compound; symmetry; functional; result
Ba₄Nb₂WO₁₂; R3̄m, #166; DFT-r2SCAN; "ρ 6.73 g/cm3; E_compound − E_competing phases 16 meV atom⁻¹; crystal binding energy relative to isolated atoms 6.41 eV per atom"
orthorhombic ErCrO₃; -; r2SCAN+U+rVV10; "ρ 8.34 g/cm3; E_compound − E_competing phases -67 meV atom⁻¹"
Na₂ZnSiSe₄; I4̄, #82; r2SCAN+rVV10; "ρ 3.78 g/cm3; E_compound − E_competing phases 24 meV atom⁻¹; crystal binding energy relative to isolated atoms 3.38 eV per atom"
Hf3Ta2Ge3; P63/mcm; DFT-r2SCAN; "ρ 12.89 g/cm3; E_compound − E_competing phases 16 meV atom⁻¹; crystal binding energy relative to isolated atoms 6.51 eV per atom; total DOS at the Fermi energy 0.51 per eV per atom"
RbCu3S2; C2/m; DFT-r2SCAN; "ρ 5.06 g/cm3; E_compound − E_competing phases 39 meV atom⁻¹; crystal binding energy relative to isolated atoms 3.62 eV per atom"
MgAl₁₀O₁₆; R3m, #160; r2SCAN+rVV10; "ρ 3.66 g/cm3; E_compound − E_competing phases 36 meV atom⁻¹; crystal binding energy relative to isolated atoms 6.46 eV per atom"
DyPaO₄; I4₁/amd, #141; DFT-r2SCAN; "ρ 9.86 g/cm3; E_compound − E_competing phases -164 meV atom⁻¹"
CaCd₂Sb₂; P3̄m1, #164; r2SCAN+rVV10; "ρ 5.94 g/cm3; E_compound − E_competing phases -56 meV atom⁻¹; crystal binding energy relative to isolated atoms 2.67 eV per atom"